Calculated properties

Task: estimate the PBEsol ΔSCF on r2SCAN geometries result for the F-S pair (Fᵢ–S_O) in alpha-quartz silica in No. 154 (charge -1, atom: S with 2 Si at 2.03 to 2.30 Å, part of the defect) (remark: such values missed their lab check, which had only other elements).
Answer: ΔEB(S 2p) relative to S_O (q = 0) -2.12 eV

Q: What does PBEsol ΔSCF on r2SCAN geometries give for the vacancy-N pair (V_S–N_S) in 2H-tungsten disulfide (2H polytype, at the measured lattice, charge -1, atom: S with 3 W at 2.37 to 2.39 Å, 3.2 Å from the defect) (remark: such values missed their lab check, which had only other elements)?
A: The ΔBE(S 2p) vs. defect-free bulk is -0.54 eV.

Task: estimate the HSE06 ΔSCF on r2SCAN geometries result for the Sb-S pair (Sb_Si–S_Si) in diamond cubic silicon in No. 227 (charge +1, atom: S with 3 Si at 2.29 Å, part of the defect) (remark: such values missed their lab check, which had only other elements; one k-point can split like atoms by about 0.3 eV; less sure, as charge may have moved towards the hole).
Answer: ΔEB(S 2p) relative to S_Si (q = 0) 0.19 eV

Q: What does HSE06 ΔSCF on r2SCAN geometries give for F on O's site next to S on O's site in monoclinic HfO2 in P21/c (charge +1, on the O site with 3 Hf at 2.04 to 2.14 Å, atom: S with 5 Hf at 2.38 to 3.20 Å, 1 F at 2.65 Å and 7 O at 2.72 to 3.02 Å, part of the defect) (remark: such values missed their lab check, which had only other elements)?
A: The ΔEB(S 2p) relative to S_O (q = 0) is 0.35 eV.

Task: estimate the r2SCAN ΔSCF result for the C-C pair (C_S–C_S) in 2H-molybdenum disulfide in No. 194 (2H polytype, at the measured lattice, charge 0, atom: S with 3 Mo at 2.40 to 2.41 Å, 3.2 Å from the defect) (remark: such values missed their lab check, which had only other elements).
Answer: ΔBE(S 2p) vs. defect-free bulk -0.22 eV, initial-state contribution to the S 2p core-level shift relative to the perfect crystal -0.17 eV and final-state contribution to the S 2p core-level shift relative to the perfect crystal -0.05 eV

Task: estimate the HSE06 ΔSCF on r2SCAN geometries result for the S-N pair (S_O–N_O) in wurtzite zinc oxide in No. 186 (charge -1, atom: S with 4 Zn at 2.22 to 2.27 Å, part of the defect) (remark: such values missed their lab check, which had only other elements).
Answer: ΔEB(S 2p) relative to S_O (q = 0) -0.50 eV